| crystal | system | theory | remark | result |
|---|---|---|---|---|
| bare copper(111) | reaction [C6H6N]* + Si2Cl6 → Cl* + [C6H6N]Si(SiCl3)Cl2 at a full inhibitor layer of aniline (bound by aniline → C6H6N* + ½ H2; 5.4 per nm²), in-plane cell area 1.48 nm², pressure of the gas 10 Pa | transition-state theory on r²SCAN+rVV10 | not checked against measurements; a higher saddle may lie on the way; a surface atom is drawn up, over an unknown barrier; an inhibitor lifts off the surface, over an unknown barrier; an unconfirmed saddle; with estimated vibrations | log10 of the net rate per site in s⁻¹, ignoring competing reactions (250 °C) -16.7; log10 of the net rate per site in s⁻¹, ignoring competing reactions (400 °C) -13.0; log10 of the net rate per site in s⁻¹, ignoring competing reactions (550 °C) -10.6 |
| amorphous HfO2 with 6.7 OH per nm² | reaction [C8H17O3P]H* + Hf(NMe2)4 → [C8H17O3P]Hf(NMe2)3* + HNMe2 (Hf(NMe2)4 = tetrakis(dimethylamido)hafnium) at a full inhibitor layer of octylphosphonic acid (bound by OctPO3H2 + OH* → PC8H17O3* + H* + H2O; 5.0 per nm²), 1.19 nm² cell, gas at 10 Pa | transition-state theory on optB88-vdW//r²SCAN+rVV10 | not checked against measurements; from a constrained structure, not a true saddle; one patch of a glass that a learned potential made; the final products' energy is unknown; the reference layer relaxed to a lower form; with estimated vibrations | log10 of the net rate per site in s⁻¹, ignoring competing reactions (150 °C) -87.9; log10 of the net rate per site in s⁻¹, ignoring competing reactions (250 °C) -72.6; log10 of the net rate per site in s⁻¹, ignoring competing reactions (350 °C) -62.2 |
| bare TiN(100) | (ethylcyclopentadienyl)(pyrrolyl)ruthenium adsorbed, 1.16 nm² cell | r²SCAN+rVV10 | not checked against measurements; a lower, reacted state exists | molecular adsorption energy (negative if bound) -1.65 eV |
| hydroxylated hexagonal La2O3(0001) (10.0 OH/nm²) | reaction [C4H9S]* + MoCl5 → Cl* + [C4H9S]MoCl4 at a full inhibitor layer of butanethiol (bound by BuSH + OH* → C4H9S* + H2O; 5.8 per nm²), less one molecule per cell,, A = 1.20 nm² per cell | rev-vdW-DF2//r²SCAN+rVV10 | not checked against measurements; in the adsorbed product the ligand only bridges to the surface; other bonds change too; the slab has a lower form; the surface has many forms, and lower ones may exist | reaction energy (from the separated reactants to the adsorbed products) -1.18 eV |
| amorphous SiO2 film surface with an areal OH density of 4.1/nm² | reaction [C6H5O]* + MoO2Cl2 → Cl* + [C6H5O]MoO2Cl at a full inhibitor layer of phenol (bound by phenol + OH* → C6H5O* + H2O; 4.1 per nm²), less one molecule per cell,, A = 1.45 nm² per cell | r²SCAN+rVV10 | one patch of a glass that a learned potential made; the slab has a lower form | reacting Mo-O distance at the transition state 2.19 Å; reacting Cl-Si distance at the transition state 2.58 Å; reacting Mo-Cl distance at the transition state 2.53 Å; reacting O-Si distance at the transition state 1.76 Å |
| OH/NH-covered β-Si3N4(0001), with 6.0 OH nm⁻² and 6.0 NH nm⁻² | reaction O-H* + Ru(C6H6)(chd) → O-Ru(chd)(C6H6·H)* (Ru(C6H6)(chd) = (benzene)(1,3-cyclohexadiene)ruthenium), A = 1.50 nm² per cell | r²SCAN+rVV10 | this method missed its lab check on barriers; a lower path may exist; the slab has a lower form | activation barrier (from the adsorbed state) 1.57 eV; transition-state energy (relative to the separated reactants) 0.80 eV |
| bare W(110) | reaction C8H17S* + H2O → OctSH + OH* at a full inhibitor layer of 1-octanethiol (bound by OctSH → C8H17S* + ½ H2; 6.1 per nm²), 1.48 nm² cell, gas at 10 Pa | transition-state theory on optB88-vdW//r²SCAN+rVV10 | r2SCAN+rVV10 missed its lab check on layers' densities and losses; a higher saddle may lie on the way | log10 of the reverse rate constant in s⁻¹ (250 °C) 10.5; log10 of the reaction probability per collision (250 °C) -21.0 |
| bare ruthenium(0001) | reaction RuO4 → RuO3* + O* at a full inhibitor layer of benzenethiol (bound by PhSH → C6H5S* + ½ H2; 1.9 per nm²), A = 1.57 nm² per cell | r²SCAN+rVV10 | an unconfirmed saddle; the inhibitors move aside, over an unknown barrier | reacting Ru-O distance at the transition state (shorter of two) 2.14 Å; reacting Ru-O distance at the transition state (longer of two) 2.62 Å |
| amorphous Al2O3 with 7.2 × 10¹⁴ F atoms/cm² | tricarbonyl(trimethylenemethane)ruthenium adsorbed on a full inhibitor layer of (dimethylamino)trimethylsilane (bound by SiMe3(NMe2) → SiMe3(NMe2)*; 0.9 per nm²), A = 1.11 nm² per cell | rev-vdW-DF2//r²SCAN+rVV10 | not checked against measurements; one patch of a glass that a learned potential made; the slab has a lower form | molecular adsorption energy (negative if bound) -0.73 eV |
| amorphous TiO2 with 4.1 OH per nm², carrying the product of O-H* + Mo(MeCp)(CO)2(NO) → O-Mo(CO)2(NO)* + MeCpH | reaction Mo(CO)2(NO)* + H2 → MoH(CO)2(NO)* + H* (with that H on an atom that held the fragment), in-plane cell area 1.46 nm², pressure of the gas 10 Pa | transition-state theory on optB88-vdW//r²SCAN+rVV10 | not checked against measurements; one patch of a glass that a learned potential made; with estimated vibrations | Arrhenius activation energy of the reaction from the adsorbed state (250 °C) 0.95 eV; log10 of the rate constant of the reaction from the adsorbed state in s⁻¹ (250 °C) 5.0; log10 of the reverse rate constant in s⁻¹ (250 °C) 5.6; log10 of the forward rate per site in s⁻¹, ignoring the reverse reaction (250 °C) -4.3 |
| bare cubic TaN(100), distorted | reaction Hf(NMe2)4 → C8H23HfN4* + H* (by C-H scission, on the surface's metal atoms; Hf(NMe2)4 = tetrakis(dimethylamido)hafnium) at a full inhibitor layer of aniline (bound by aniline → C6H6N* + ½ H2; 3.9 per nm²), less one molecule per cell,, 1.54 nm² cell | optB88-vdW//r²SCAN+rVV10 | not checked against measurements; from a constrained structure, not a true saddle; its electronic state is in doubt; the ideal slab's distortion is peculiar to this cell | transition-state energy (relative to the separated reactants) 0.02 eV; activation barrier (from the adsorbed state) 1.27 eV; shift of the transition-state energy by the inhibitor (inhibited less uninhibited surface, each at its best site) 2.97 eV |